PET-OMat-S (machine-learned potential) gives CuIrHf (Cmcm, orthorhombic) (+1.6% biaxial strain parallel to (010), zero out-of-plane strain) a strain energy of 10.49 meV per atom and an average in-plane stress (tensile positive) of 6.214 GPa.

DFT-r2SCAN predicts that Ge<sub>5</sub>Si<sub>3</sub> (Cm, monoclinic) (biaxial ε<sub>∥</sub> = -2%, (010) plane) has a strain energy of 10.70 meV per atom and an average in-plane stress (tensile positive) of -4.050 GPa.

GFN1-xTB (tight binding) gives AlGa<sub>2</sub>BP<sub>4</sub> (P3m1, trigonal) (biaxial ε<sub>∥</sub> = +3%, (10-10) plane) a strain energy of 16.73 meV per atom and an average in-plane stress (tensile positive) of 4.417 GPa.

r2SCAN+D4 predicts that Cu<sub>2</sub>LuLaO<sub>2</sub>Se<sub>2</sub> (P4mm, tetragonal) (uniaxial strain ∥ [100]: -0.8%) has a strain energy of 0.499 meV per atom and a uniaxial stress (tension positive) of -1.193 GPa.

DFT-PBEsol gives Cd<sub>4</sub>S<sub>3</sub>Te (Cm, monoclinic) (uniaxial strain ∥ [100]: -1.5%) a strain energy of 0.828 meV per atom and a uniaxial stress (tension positive) of -0.649 GPa.

rVV10 gives Sn3MgO4 (Amm2) (+4.5% shear strain between [010] and [100]) a strain energy of 9.129 meV per atom and a shearing stress of 3.515 GPa.

Tersoff (force field) gives GeSi<sub>7</sub> (Cm, monoclinic) (-2.4% biaxial strain parallel to (001), zero out-of-plane strain) a strain energy of 17.29 meV per atom and an average in-plane stress (tensile positive) of -5.959 GPa.

DFT-PBEsol gives Zn5SSe4 (R3m) (+2.4% biaxial strain in the (11-20) plane) a strain energy of 9.606 meV per atom and an average in-plane stress (tensile positive) of 2.902 GPa.